Calculated properties

| compound | symmetry | theory | density of states within about 0.2 eV of the Fermi energy [states/eV per atom] | G_Hill [GPa] | aggregate Young's modulus Y (VRH) [GPa] | elastic stiffness c11 [GPa] | elastic stiffness c12 [GPa] | elastic stiffness c13 [GPa] |
|---|---|---|---|---|---|---|---|---|
| Al4NiPtRu2 | No. 99 | r²SCAN | 0.367 | 102.3 | 262.7 | 300.4 | 162.0 | 134.1 |